First-principles data

- KInBr3 (P-3), electrons: HSE06 + SOC Seebeck coefficient at 600 K (doping 1e+21 per cm³) -24 μV/K
- La6MnBi2 (P-62m): r2SCAN + SOC magnetic anisotropy constant 0.24 MJ/m³, magnetic anisotropy energy 0.45 meV per magnetic atom